First-principles data

Ga-doped 3C-SiC (F-43m) with 6.25% of the C sites substituted (3.0×10²¹ cm⁻³), regularly spaced neutral dopants, constrained to the pristine r2SCAN cell, no SO coupling | DFT-r2SCAN (remark: not checked against measurements; its carriers are neither clearly free nor bound; the valence band edge is ill-defined) | calculated mean energy of the Ga p level in the gap (above the valence band edge): 0.87 eV | calculated bottom of the Ga p level in the gap (above the valence band edge): 0.46 eV | calculated top of the Ga p level in the gap (above the valence band edge): 1.29 eV | electron filling of the gallium p level in the bandgap: 85 % | share on Ga of the Ga p level in the gap: 31 %